Calculations on Zn incorporated on the Al sublattice in In2GaAlO6 (space group P-6m2) (1/4 substitution) with WC (remark: doubtful: a missing or small moment may come from starting with too little spin, or none) yield a net spin magnetisation per cell of 0.000 Bohr magnetons and a largest atomic spin magnetic moment of 0.000 Bohr magnetons.

Calculations on a neutral missing Si atom (site 1 of 2) in silicon(IV) oxide (SiO2) (space group P213) (supercell size: 24 atoms) with GGA-PBE yield a net spin magnetisation per cell of 4 Bohr magnetons and a largest atomic spin magnetic moment of 0.711 Bohr magnetons.

With SCAN, we obtain for a neutral missing P atom in cristobalite-type boron orthophosphate (supercell size: 30 atoms) a net spin magnetisation per cell of 1 Bohr magnetons and a largest atomic spin magnetic moment of 0.204 Bohr magnetons.

Calculations on Pb incorporated on the Li sublattice in Na2Li2Ba3SrH12 (space group P-4m2) (1/4 substitution) with r²SCAN (remark: doubtful: the moment doesn't fit the electron count, so bands are partly filled on this k-mesh) yield a net spin magnetisation per cell of 0.870 Bohr magnetons and a largest atomic spin magnetic moment of 0.174 Bohr magnetons.

Calculations on Ba incorporated on the Rb sublattice (site 1 of 2) in Rb2Sn2O3 (space group R-3m) (1/8 substitution) with rSCAN (remark: doubtful) yield a net spin magnetisation per cell of 0.155 Bohr magnetons and a largest atomic spin magnetic moment of 0.004 Bohr magnetons.

With SCAN, we obtain for S incorporated on the Cl sublattice in lithium chloride (LiCl) (space group R-3m) (doped with 3.7% sulfur and biaxially strained by +1% in the (111) plane) a net spin magnetisation per cell of 1 Bohr magnetons and a largest atomic spin magnetic moment of 0.434 Bohr magnetons.

With LAK, we obtain for a neutral Mg-on-Li antisite (site 1 of 5) in Li4Mg2SiSn (space group Cmm2) (supercell size: 32 atoms) (remark: doubtful) a net spin magnetisation per cell of 0.481 Bohr magnetons and a largest atomic spin magnetic moment of 0.016 Bohr magnetons.

Calculations on a neutral missing Ga atom in Cu2GaInO4 (space group P-3m1) (supercell size: 32 atoms) with PW91 yield a net spin magnetisation per cell of 3 Bohr magnetons and a largest atomic spin magnetic moment of 0.215 Bohr magnetons.

Calculations on a neutral missing Sc atom in ScInAl2N4 (space group I-4) (supercell size: 32 atoms) with LDA yield a net spin magnetisation per cell of 1 Bohr magnetons and a largest atomic spin magnetic moment of 0.250 Bohr magnetons.

With LDA, we obtain for In incorporated on the Pb sublattice in Pb2HfTiO6 (space group P4mm) (1/6 substitution) a net spin magnetisation per cell of 1 Bohr magnetons and a largest atomic spin magnetic moment of 0.370 Bohr magnetons.

With PBE+D3(BJ), we obtain for Mg incorporated on the Cu sublattice in cuprite (red copper oxide) (25% Mg doping) (remark: doubtful) a net spin magnetisation per cell of 0.000 Bohr magnetons and a largest atomic spin magnetic moment of 0.000 Bohr magnetons.

Calculations on a neutral Te-on-Sb antisite (site 2 of 3) in ScSb3Se2Te4 (space group Cm) (supercell size: 30 atoms) with LDA (remark: doubtful) yield a net spin magnetisation per cell of 0.000 Bohr magnetons and a largest atomic spin magnetic moment of 0.000 Bohr magnetons.

With GGA-PBEsol, we obtain for a neutral Sn vacancy in anatase-type SnO2 (space group I41/amd) (30-atom cell) a net spin magnetisation per cell of 4 Bohr magnetons and a largest atomic spin magnetic moment of 0.710 Bohr magnetons.

Calculations on a neutral In-on-P antisite in ordered Al0.25In0.75P (space group P-43m) (supercell size: 32 atoms) with r²SCAN yield a net spin magnetisation per cell of 2 Bohr magnetons and a largest atomic spin magnetic moment of 0.137 Bohr magnetons.

Calculations on Si substituting for N in Ca2NCl (space group R-3m) (1 in 7) with GGA-PBEsol yield a net spin magnetisation per cell of 1 Bohr magnetons and a largest atomic spin magnetic moment of 0.309 Bohr magnetons.

Calculations on Bi incorporated on the Sn sublattice in Mg2SnSe3 (space group Immm) (1/5 substitution) with r²SCAN (remark: doubtful) yield a net spin magnetisation per cell of 0.434 Bohr magnetons and a largest atomic spin magnetic moment of 0.112 Bohr magnetons.